Simulation summary

## HF attack on a SiF3-Ge(SiH3)3 cluster representing SiGe with Si–Ge bond rupture in aqueous medium, 3 further explicit waters, etchant at 1 mol/L, associative path
B3LYP-D4/C-PCM results
remark: this method missed its lab check; B3LYP-D4 and ωB97M-V disagree, so the saddle may be misplaced; ωB97M-V's barriers for Ge and SiGe are far above those from measured etch rates
rise in G at 25 °C evaluated between the same two points as the ωB97M-V barrier: 96.9 kJ mol⁻¹

## the aqueous oxidation of the Si-Si bond of SiH(OSiH3)(SiH3)-SiH3 (a cluster model of silicon's native oxide) by H2O2 with F⁻, 3 further explicit waters, etchant at 1 mol/L, its parts already together, multistep oxidation
B3LYP-D4/C-PCM results
remark: this method missed its lab check
rise in G at 25 °C evaluated between the same two points as the ωB97M-V barrier: 79.2 kJ mol⁻¹

## aqueous cleavage of the Si-C bond of Si(OH)2-CH2 in the ring Si(OH)2CH2(SiH2CH2) (a cluster model of SiC or SiCO) by F⁻, 3 further explicit waters, etchant at 1 mol/L, associative path
B3LYP-D4/C-PCM results
remark: this method missed its lab check
rise in G at 25 °C evaluated between the same two points as the ωB97M-V barrier: 93.9 kJ mol⁻¹

## cleavage of the Ge-Ge linkage in Ge(OGeH3)3-GeH3, a cluster model of Ge beneath its native oxide, by aqueous HF2⁻, 3 further explicit waters, etchant at 1 mol/L, associative path
B3LYP-D4/C-PCM results
remark: this method missed its lab check; rough, as its top isn't a saddle; ωB97M-V's barriers for Ge and SiGe are far above those from measured etch rates
rise in G at 25 °C evaluated between the same two points as the ωB97M-V barrier: 158.5 kJ mol⁻¹

## aqueous-phase scission of the tantalum–oxygen bond in TaO(OH)2-OTaO(OH)2 (a molecular model for Ta2O5) by the F⁻ ion, 2 further explicit waters, etchant at 1 mol/L, a path on which the metal first binds the new group
B3LYP-D4/C-PCM results
remark: this method missed its lab check; rough, as its top isn't a saddle; the metal has fewer neighbors than in many solids, so may react far more easily than its film; the metal may hold too few waters; ωB97M-V's barriers on metals are below measured ones; forms with a further bridge, which can be much lower, were left out
rise in G at 25 °C evaluated between the same two points as the ωB97M-V barrier: 35.1 kJ mol⁻¹

## the aqueous cleavage of the Si-O bond of Si(OSi(OH)3)(OH)2-OSi(OH)3 (a cluster model of SiO2) by water (helped by H3PO4), 3 further explicit waters, etchant at 1 mol/L, associative path
B3LYP-D4/C-PCM results
remark: this method missed its lab check
rise in G at 25 °C evaluated between the same two points as the ωB97M-V barrier: 60.3 kJ mol⁻¹

## aqueous oxidation of the Si-Si bond of SiH(OH)-SiH2 in the ring SiH(OH)(SiH2)5 (a cluster model of amorphous silicon) by HO2⁻, 3 further explicit waters, etchant at 1 mol/L, multistep oxidation
B3LYP-D4/C-PCM results
remark: this method missed its lab check
rise in G at 25 °C evaluated between the same two points as the ωB97M-V barrier: 42.8 kJ mol⁻¹

## Hf–N bond cleavage in HfF3-NH2 (a cluster model of an oxidized hafnium nitride surface) by HF2⁻ in aqueous solution, 3 further explicit waters, etchant at 1 mol/L, a path on which the metal first binds the new group
B3LYP-D4/C-PCM results
remark: this method missed its lab check; the metal has fewer neighbors than in many solids, so may react far more easily than its film; the metal may hold too few waters; ωB97M-V's barriers on metals are below measured ones
rise in G at 25 °C evaluated between the same two points as the ωB97M-V barrier: 51.3 kJ mol⁻¹

## HF/H3O⁺ attack on the Si-N bond of SiF2-NH in the cyclic Si3N4 model cluster SiF2NH(SiH2NH) in aqueous solution, 3 further explicit waters, etchant at 1 mol/L, its parts already together, associative path
B3LYP-D4/C-PCM results
remark: this method missed its lab check; rough, as its top isn't a saddle; ωB97M-V's Si-N barriers are far below those from measured etch rates
rise in G at 25 °C evaluated between the same two points as the ωB97M-V barrier: 23.2 kJ mol⁻¹

## aqueous Si-N scission of Si(OH)3-NHSi(OH)3 (SiN cluster model) by 2 HF, 3 further explicit waters, etchant at 1 mol/L, its parts already together, associative path
B3LYP-D4/C-PCM results
remark: this method missed its lab check; ωB97M-V's Si-N barriers are far below those from measured etch rates
rise in G at 25 °C evaluated between the same two points as the ωB97M-V barrier: 38.0 kJ mol⁻¹

## aqueous Ge-O scission with HF2⁻ as the etching species (Ge(OH)-OGeOH cluster for GeO), 3 further explicit waters, etchant at 1 mol/L, associative path
B3LYP-D4/C-PCM results
remark: this method missed its lab check
rise in G at 25 °C evaluated between the same two points as the ωB97M-V barrier: 52.2 kJ mol⁻¹

## aqueous oxidation of the Ge-Ge bond of GeH3-GeH3 (a cluster model of germanium) by H2O2 with HF, 3 further explicit waters, etchant at 1 mol/L, its parts already together, one-step oxidation
B3LYP-D4/C-PCM results
remark: this method missed its lab check; B3LYP-D4 and ωB97M-V disagree, so the saddle may be misplaced; ωB97M-V's barriers for Ge and SiGe are far above those from measured etch rates
rise in G at 25 °C evaluated between the same two points as the ωB97M-V barrier: 136.1 kJ mol⁻¹

## aqueous peracetic acid–HF oxidation of the Si–Si bond of SiH(SiH3)(OH)–SiH3 as a molecular model of silicon, 3 further explicit waters, etchant at 1 mol/L, its parts already together, multistep oxidation
B3LYP-D4/C-PCM results
remark: this method missed its lab check
rise in G at 25 °C evaluated between the same two points as the ωB97M-V barrier: 73.8 kJ mol⁻¹

## the aqueous cleavage of the Si-B bond of SiF3-BH3⁻ (a cluster model of boron-doped silicon) by OH⁻, 3 further explicit waters, etchant at 1 mol/L, associative path
B3LYP-D4/C-PCM results
remark: this method missed its lab check; continuum solvation is poor at so high a charge
rise in G at 25 °C evaluated between the same two points as the ωB97M-V barrier: 125.4 kJ mol⁻¹

## hydrolysis of Si(C2H5)(CH3)2-OSiH3 at the Si-O bond by H2O in water (cluster model of a silylated oxide or low-k film), 3 further explicit waters, in pure water, direct path with no adduct
B3LYP-D4/C-PCM results
remark: this method missed its lab check
rise in G at 25 °C evaluated between the same two points as the ωB97M-V barrier: 142.0 kJ mol⁻¹

## the aqueous cleavage of the Mo-O bond of MoO2(OH)-OMoO2OH (a cluster model of MoO3) by water, 6 further explicit waters, in pure water, hydrolysis
B3LYP-D4/C-PCM results
remark: this method missed its lab check; the metal has fewer neighbors than in many solids, so may react far more easily than its film; the metal may hold too few waters; ωB97M-V's barriers on metals are below measured ones; forms with a further bridge, which can be much lower, were left out
rise in G at 25 °C evaluated between the same two points as the ωB97M-V barrier: 67.3 kJ mol⁻¹